Ru(0001)-(2×2) with 0.25 ML of O in hcp sites, O atom (bonded to C, and to 2 Ru of the surface) of intact adsorbed HCHO, adsorbed at an areal density of 0.99/nm² by PBEsol ΔSCF on r2SCAN+rVV10 geometries → core-level O 1s binding energy (from the Fermi level, calibrated to one measured line) 530.82 eV
InGaZnO4 (amorphous, quench rate = 3 K/ps), O atom (bonded to 2 In and 1 Zn at 1.96 to 2.11 Å), pristine, quenched model 8 by HSE06 on r2SCAN geometries (remark: such values missed their lab check; a learned potential made the glass; the sign means little, as η is near 1) → quadrupole coupling C_Q of ¹⁷O 4.99 MHz